Simulation summary

We ran DFT-r2SCAN on YUPt6 (space group P4/mmm) and found that its interband contribution to ε2 at 0.5 eV is 9.4, its interband contribution to ε2 at 0.75 eV is 8.7, its interband contribution to ε2 at 1 eV is 10, its interband contribution to ε2 at 1.25 eV is 13, its interband contribution to ε2 at 1.5 eV is 17 and its interband contribution to ε2 at 2 eV is 22.
When GeOF2 (space group P21) is calculated with r²SCAN+rVV10, the formation energy is -2.27 eV per atom.